DFT results

| formula | symmetry | case | method | remark | result |
|---|---|---|---|---|---|
| trigonal Al₂VHf₃C₂ | P3m1, #156 | - | OFR2 | - | volume 15.2 Å³ per atom |
| tetragonal VW₂Ti₃ | P4/mmm, #123 | - | LDA | not the ground state; doubtful | calculated band gap 0.00 eV |
| triclinic Sn₂ZnBeSb₃P | P1, #1 | - | PET-OMat-S (machine-learned potential) | without LO-TO splitting | highest zone-center phonon 515 cm⁻¹ |
| rhombohedral Si₃C | R3m, #160 | under 5 GPa pressure | HSE03 | - | calculated band gap 0.00 eV |
| rhombohedral Mg₄S₂SeTe | R3m, #160 | - | vdW-DF3-opt2 | - | formation energy -1.29 eV per atom |
| CaCoAuGe2 | F222 | - | HSE12s | - | calculated band gap 0.00 eV |
| monoclinic Bi₃Rb₃Te₂SSe₃ | Cm, #8 | - | WC | - | calculated band gap 0.96 eV |
| rhombohedral Ge₅SSe₃Te | R3m, #160 | - | r2SCAN | - | lowest optical phonon at the zone centre (negative if imaginary) 35.11 cm⁻¹ |